CdBr2, neutral Cd vacancy in a sheet, 36-atom cell by HSE06 => calculated widest gap near the Fermi level 4.105 eV, calculated gap between filled and empty levels 0.153 eV, net spin moment of the cell 2 μB, largest spin moment on one atom 0.196 μB
smithsonite (ZnCO3), neutral oxygen self-interstitial (O_i), 40-atom cell by PBE0@PBE => calculated widest gap near the Fermi level 6.475 eV, calculated gap between filled and empty levels 6.475 eV
In2Ga6Se5S3 [P3m1], Cd substituting for Ga (site 2 of 6), 16.7% Cd by HSE06 (remark: doubtful: the moment doesn't fit the electron count, so bands are partly filled on this k-mesh) => calculated widest gap near the Fermi level 0.679 eV, calculated gap between filled and empty levels 0.000 eV, net spin moment of the cell 0.625 μB, largest spin moment on one atom 0.250 μB
Ge4SSe2Te [Pm], neutral Ge-on-Te antisite, 32-atom cell by HSE06@PBE => calculated widest gap near the Fermi level 0.423 eV, calculated gap between filled and empty levels 0.300 eV
B1 BaO, chlorine incorporated on the oxygen sublattice (Cl_O), 1 in 16 by HSE06 => calculated widest gap near the Fermi level 3.205 eV, calculated gap between filled and empty levels 0.000 eV [observed: undoped BaO (Fm-3m): band gap 4.2 eV (single crystal)]
Pb2ZnO3 [P4mm, tetragonal], indium incorporated on the lead sublattice (In_Pb) (site 3 of 4), 25% In by LDA => calculated widest gap near the Fermi level 0.911 eV, calculated gap between filled and empty levels 0.000 eV
GaBP2 [R3m, rhombohedral], tin incorporated on the phosphorus sublattice (Sn_P) (next to 3 B and 1 Ga), under +1.6% of biaxial strain in the (0001) plane ({111} on the underlying cubic axes), 1 in 14 by PBE => calculated widest gap near the Fermi level 0.666 eV, calculated gap between filled and empty levels 0.000 eV
CdHgSSe [Pmm2, orthorhombic] by HSEsol => calculated widest gap near the Fermi level 0.793 eV, calculated gap between filled and empty levels 0.793 eV
ScAlGa2N4 [R3m, rhombohedral], neutral gallium vacancy defect (v_Ga) (site 2 of 2), under +0.8% of biaxial strain in the (0001) plane, 32-atom cell by PBE (remark: doubtful: the moment doesn't fit the electron count, so bands are partly filled on this k-mesh) => calculated widest gap near the Fermi level 1.192 eV, calculated gap between filled and empty levels 0.000 eV
Pb2ZrTiO6 [Pm], neutral O vacancy (next to 2 Ti), 30-atom cell by r2SCANh (remark: doubtful) => calculated widest gap near the Fermi level 1.661 eV
RuAsP [Pmn21, orthorhombic], neutral arsenic vacancy defect (v_As), 24-atom cell by SCAN => calculated widest gap near the Fermi level 0.272 eV, calculated gap between filled and empty levels 0.000 eV [observed: undoped RuAsP (phase not stated): optical gap 0.8 eV (298 K, approximate, sintered powder, diffuse reflectance)]
Li3PS2Se2 [C2, monoclinic], neutral selenium vacancy defect (v_Se), 32-atom cell by HSE06@PBE => calculated widest gap near the Fermi level 2.904 eV, calculated gap between filled and empty levels 2.904 eV